Ni4InSb in C2/m by PBEsol+DMFT => maximum long-time d-shell magnetic moment in the paramagnetic phase 0.091 μ_B, largest instantaneous d-shell magnetic moment 0.957 μ_B, quasiparticle mass enhancement 1.423
NbRuPtAl in I-4m2 by r2SCAN meta-GGA => volume per atom 15.1 Å3/atom
In2CuGa3O6 in C2/m, biaxial ε∥ = +3%, (001) plane by HSE06 hybrid DFT (remark: doubtful: this method may have relaxed the cell to another structure than the given one) => volume per atom 12.7 Å3/atom
TiAgCu in I4mm, at the lattice parameters of ZrAgCu by r2SCAN meta-GGA => net magnetic moment μ 0.23 Bohr magnetons per atom
CdZn3Se3Te in Cm by r2SCAN meta-GGA => average distance between Zn and its 4 nearest neighbours 2.521 Å
MgSnZn2Te4 in C2/m by r2SCAN meta-GGA => volume per atom 26.2 Å3/atom
Li2CaTiO4 in I-42m by DFT (PBEsol) => elastic stiffness constant C13 57.80 GPa, elastic stiffness constant C33 76.87 GPa, elastic stiffness constant C44 35.40 GPa, Poisson's ratio νH in the Hill approximation 0.327, longitudinal sound speed in the polycrystalline material 6.400 km/s, shear sound speed (polycrystalline) 3.247 km/s
CeCuGe in P6_3/mmc, biaxial ε∥ = -1.6%, (0001) plane by DFT (PBEsol) => out-of-plane strain ε⊥ for the (0001) orientation 2.580 %
FeCr2S4 in C2/m, biaxial ε∥ = -0.8%, (001) plane by r2SCAN meta-GGA => wavenumber of the lowest-lying optical phonon at the Brillouin zone centre (negative if imaginary) 116.3 cm-1
MgScNO in P4/mmm, +2.4% uniaxial strain along [001], other dimensions held by PET-MAD-S 1.6 (machine-learned potential) => E(ε) − E(0) 5.738 meV atom⁻¹, σ_uniaxial (tensile > 0) 7.015 GPa
KRbMg2P2 in P4mm by r2SCAN meta-GGA => D_calc 2.514 g/cm3, average distance from each atom to its closest neighbor 2.903 Å, a-axis lattice constant 4.465 Å, cell length c 7.788 Å, ⟨d⟩ from the Rb site to its 9 NNs 3.550 Å
Pd2AuSbSn in P3m1 by DFT (PBEsol) => wavenumber of the lowest-lying optical phonon at the Brillouin zone centre (negative if imaginary) 49.78 cm-1
ZrRu2In in Fm-3m by HISS => calculated band gap 0.00 eV
SrCaMg4Zn2Sn2 in Amm2 by PET-MAD-S 1.6 (machine-learned potential) (remark: without LO-TO splitting) => ω_max(Γ) 262 cm-1
BAl3P3Sb in Pmm2 by PET-MAD-S 1.6 (machine-learned potential) => compression modulus 83 GPa
Ta2W2Mo in I4mm, +3% [100] uniaxial strain by r2SCAN meta-GGA => electronic density of states near the Fermi level (within about 0.2 eV) 0.501 states/eV per atom, E(ε) − E(0) 14.66 meV atom⁻¹, σ_uniaxial (tensile > 0) 9.137 GPa
InAl3P3Sb in Pmm2, +3% biaxial strain in the (001) plane by PET-OMAD-S (machine-learned potential) => volume per atom 24.1 Å3/atom
Hf3Pt2SSe9 in P3m1, +1% [1-100] uniaxial strain by r2SCAN+rVV10 (remark: without LO-TO splitting) => ω_max(Γ) 304 cm-1
Ti5Te in Cmmm, pressurized to 4 GPa by HSE06 hybrid DFT => electronic density of states near the Fermi level (within about 0.2 eV) 0.677 states/eV per atom
CdGa4P4S in R3m by DFT (PBEsol) (remark: doubtful) => c-axis component of the lattice thermal conductivity tensor at room temperature 9.622 W/(m·K)
Ca2PCl in R-3m by PET-OMAD-S (machine-learned potential) (remark: without LO-TO splitting) => ω_max(Γ) 275 cm-1
K2AcLaS4 in P2/m by SOGGA => calculated lowest direct bandgap 2.599 eV
La4Cu3Ge in Pmm2, +1.6% biaxial strain in the (001) plane by DFT-LDA => electronic density of states near the Fermi level (within about 0.2 eV) 1.137 states/eV per atom
In2Al2As3Sb in R3m by DFT (PBEsol) => wavenumber of the lowest-lying optical phonon at the Brillouin zone centre (negative if imaginary) 29.11 cm-1
Cd2ZnSeTe2 in Imm2 by PET-OMAD-S (machine-learned potential) => formation energy from the elements -0.44 eV/atom
NiCu2Zn3 in P4/mmm by optB88-vdW => formation energy from the elements -0.13 eV/atom
K4IClBr2 in I-4, biaxial ε∥ = +2.25%, (001) plane by DFT (PBEsol) => wavenumber of the lowest-lying optical phonon at the Brillouin zone centre (negative if imaginary) 34.84 cm-1, ⟨ε∞⟩ 2.139, direction-averaged n(0) 1.462, birefringence (ne − no) -0.008
YAu2As2 in P-3m1 by r2SCAN meta-GGA => D_calc 9.760 g/cm3, average distance from each atom to its closest neighbor 2.653 Å, a-axis lattice constant 4.399 Å, cell length c 6.424 Å, ⟨d⟩ from the Au site to its 4 NNs 2.610 Å
Pt3SSe2Te3 in P3m1, +2% [1-100] uniaxial strain by MS1 (remark: doubtful) => electronic density of states near the Fermi level (within about 0.2 eV) 0.305 states/eV per atom
SrCu2SiS4 in I-42m, biaxial ε∥ = +1.2%, (001) plane by r2SCAN meta-GGA => E(ε) − E(0) 1.433 meV atom⁻¹, avg. in-plane stress (+ = tension) 0.990 GPa
BaSr2CaTe4 in P2/m, biaxial ε∥ = -0.5%, (100) plane by r2SCAN meta-GGA => volume per atom 37.8 Å3/atom
Ti5Mo in Cmmm by DFT (PBEsol) (remark: without LO-TO splitting) => ω_max(Γ) 249 cm-1